First-principles data

Sr2PdO3 (Immm) was studied in a calculation of effective masses (r²SCAN on HSE06's structure, without spin-orbit coupling), where its smallest principal effective mass of holes equals 0.63 mₑ, its energy separation between the highest and second-highest valence bands at the VBM k-point equals 0.38 eV, its minimum energy separation to the next conduction band for states near the CBM equals 2.83 eV, its minimum energy spacing between the highest and second-highest valence bands near the band edge equals 0.05 eV and its larger of the average electron and hole effective masses in r2SCAN equals 1.72 mₑ.